[vdW-DF2] orthorhombic AlGa₂As₃ in C222₁, orthorhombic, silicon dopant on a gallium site (Si_Ga) (site 1 of 2), 1 in every 8 substituted (remark: doubtful: it includes the strain energy of another functional's geometry): substitution energy = 1.39 eV
[PBEsol] hexagonal Ti₅Ge₃ in P6₃/mcm, hexagonal, platinum dopant on a germanium site (Pt_Ge), 1 in every 12 substituted: density of states within about 0.4 eV of the Fermi level = 0.803 states/eV per atom
[optB88-vdW] orthorhombic Zn₄La in Cmcm, orthorhombic, neutral vacant zinc site (Vac_Zn) (site 1 of 3), in the zinc-rich limit, using a cell of 30 atoms (remark: doubtful: it includes the strain energy of another functional's geometry): defect formation energy = 1.33 eV
[r2SCAN] hexagonal PtCoFe in P6̄m2, hexagonal: lattice constant a = 4.133 Å, lattice constant c = 2.613 Å, density = 13.31 g/cm³, mean distance to the nearest neighbour = 2.462 Å, shortest distance between two atoms = 2.386 Å
[HISS] tetragonal Cu₄Y in I4/mmm, tetragonal: computed band gap = 0.00 eV
[r²SCAN+rVV10] rhombohedral Co₃V in R3̄m, rhombohedral, (0001) facet, film thickness 19.9 Å (remark: doubtful): work function = 5.09 eV
[r²SCAN+rVV10] monoclinic CoIr₂ in C2/m, monoclinic, (100) facet, film thickness 14.0 Å: work function = 5.08 eV
[r2SCAN] SrMg2Cu2Sn2 in R-3m, (11-20) surface, 11.2 Å film: mean distance to the nearest neighbour = 2.756 Å, distance between the film's outermost nuclei = 9.328 Å, shortest distance between two atoms = 2.481 Å
[HSE06] hexagonal ScLuLa₂O₆ in P6̄m2, hexagonal: lattice constant a = 3.781 Å, lattice constant c = 12.58 Å, density = 6.329 g/cm³, mean distance to the nearest neighbour = 2.175 Å, shortest distance between two atoms = 2.013 Å
[vdW-DF3-opt1] monoclinic LaRb₂CsF₆ in C2/m, monoclinic (remark: doubtful: it includes the strain energy of another functional's geometry): energy of formation = -3.38 eV per atom
[optB88-vdW] tetragonal AlTa in I4₁/amd, tetragonal, (001) facet, film thickness 10.7 Å: density of states within about 0.2 eV of the Fermi level = 0.571 states/eV per atom
[r2SCAN] rhombohedral Ga₄Ir₂RuSr in R3̄m, rhombohedral, gold dopant on a ruthenium site (Au_Ru), 1 in every 4 substituted: density of states within about 0.4 eV of the Fermi level = 0.348 states/eV per atom
[r2SCAN] rhombohedral Au₂PdMg₄ in R3̄m, rhombohedral, (0001) facet, film thickness 14.6 Å: density of states within about 0.2 eV of the Fermi level = 0.357 states/eV per atom
[PBEsol] PtGdSi, slab cut parallel to the (110) plane, around 7 Å in thickness: work function = 3.86 eV
[PBEsol] rhombohedral Au₂Pt₃ in R3̄m, rhombohedral: computed band gap = 0.00 eV
[PBEsol] In2Ga3Sb5 in I-4m2: computed band gap = 0.00 eV [lab value: Ga0.6In0.4Sb (alloy, F-43m): band gap = 0.4 eV (polycrystal, 300 K, electrical and optical)]
[HISS] In6GaBi2 in C2/m, (110) surface, 9.3 Å film: density of states within about 0.2 eV of the Fermi level = 0.357 states/eV per atom
[TASK] triclinic GaAuBrI₃ in P1, triclinic, two-dimensional (2D) nanosheet, N = 2 layers (remark: doubtful): electron affinity = 4.05 eV
[HSE06] monoclinic Rh₃W in C2/m, monoclinic, neutral vacant rhodium site (Vac_Rh) (site 2 of 3), 32-atom supercell: density of states within about 0.4 eV of the Fermi level = 0.504 states/eV per atom
[r²SCAN+SOC] monoclinic InLa₄Ge in P2₁/m, monoclinic: density of states within about 0.4 eV of the Fermi level = 1.027 states/eV per atom
[r2SCAN] rhombohedral La₈Ge₃AsTe₄ in R3̄m, rhombohedral, neutral vacant tellurium site (Vac_Te) (site 2 of 2), 32-atom supercell: density of states within about 0.4 eV of the Fermi level = 0.373 states/eV per atom
[r2SCAN] monoclinic Mo₂TiSi₅Ge in C2, monoclinic: density = 6.061 g/cm³, mean distance to the nearest neighbour = 2.535 Å, lattice constant a = 4.707 Å, lattice constant b = 8.101 Å, lattice constant c = 6.507 Å, β of the conventional cell = 90.11 °
[HISS] trigonal In₇Mg₂ in P3̄1m, trigonal (remark: doubtful: the k-mesh, or the interpolation on it, may be too coarse): density of states within about 0.2 eV of the Fermi level = 0.238 states/eV per atom
[optB88-vdW] monoclinic Mo₃NbAs₆ in Cm, monoclinic: density of states within about 0.4 eV of the Fermi level = 0.441 states/eV per atom
[PET-MAD-S 1.6 (machine-learned potential)] trigonal Ti₄Mg₂CN in P3̄m1, trigonal: shear modulus (Hill average) = 66.65 GPa, Young's modulus (Hill average) = 164.6 GPa, elastic constant C11 = 218.1 GPa, elastic constant C12 = 45.46 GPa, elastic constant C13 = 52.27 GPa, elastic constant C33 = 196.1 GPa
[r2SCAN] TaCoAl in P-62m: computed band gap = 0.00 eV
[r²SCAN+rVV10] monoclinic Zn₂Cu₄Y₃ in C2/m, monoclinic, (110) facet, film thickness 11.6 Å: density of states within about 0.2 eV of the Fermi level = 0.700 states/eV per atom
[PBEsol] hexagonal Ni₆ScP₄ in P6̄m2, hexagonal, neutral carbon interstitial (Cᵢ), 33-atom supercell: density of states within about 0.4 eV of the Fermi level = 0.454 states/eV per atom
[optB86b-vdW+SOC] NbRu2Fe in P4/mmm, (110) surface, 6.6 Å film (remark: doubtful: it includes the strain energy of another functional's geometry): surface energy = 2.58 J/m²
[PET-OMat-S (machine-learned potential)] orthorhombic SnIrMn₂Sc₃Ge₂ in Amm2, orthorhombic: transverse speed of sound in a polycrystal = 2.577 km/s, elastic Debye temperature = 327.4 K
[r2SCAN] tetragonal PdCoSi in P4/nmm, tetragonal: density of states within about 0.4 eV of the Fermi level = 0.790 states/eV per atom
[SevenNet-0 (machine-learned potential)] tetragonal Cu₄Sc₂Lu₂O₄Se₃S in I4mm, tetragonal: highest zone-centre vibration of the computed cell = 579.7 cm⁻¹